| Compound | Space group | Method | E$_{inv}$ (HSE06, negative for inverted bands) [eV] |
|---|---|---|---|
| Ca2SnGe5Se8 | Cmmm | HSE06 with spin-orbit coupling | -0.47 |